[GGA-PBEsol] ordered Zr0.5Ti0.5O2 (001) (P2/c, #13), 12.7 Å film: ionization potential = 6.1 eV
[revPBE] Ga3As2Sb (010) (Imm2, #44), 18.5 Å film: ionization potential = 4.3 eV
[HSE] zinc-blende InSb (F-43m), (110) surface, 13.8 Å film: ionization potential = 4.9 eV; vs experimental value: ionisation energy 4.77 eV (single crystal, (110) face, photoelectric threshold)
[PBE+D3(BJ)] ordered InAs0.6Sb0.4 (11-20) (R3m, #160), 4.4 Å film: ionization potential = 5.0 eV
[GGA-PBE] Mo3S4Se2, 2D sheet (remark: doubtful): ionization potential = 5.5 eV
[GGA-PBEsol] ordered Cd0.5Zn0.5S (11-20) (R3m, #160), 5.9 Å film: ionization potential = 5.9 eV
[revPBE] BN (P-6m2), sheet, 2 layers (remark: doubtful): ionization potential = 5.8 eV
[r²SCAN] Cd2HgS2Se (010) (Cm, #8), 6.2 Å film: ionization potential = 5.9 eV